Calculated properties

When the reaction MoOF4* → MoOF3* + F* on Mo(110) precovered with 10.7 CO per nm² (1.12 nm² cell) is calculated with rev-vdW-DF2 (remark: this method missed its lab check on clean surfaces' barriers; it binds differently on the clean surface), the coverage-induced shift of the transition-state energy from its clean-surface value, both relative to the gas phase is 2.89 eV.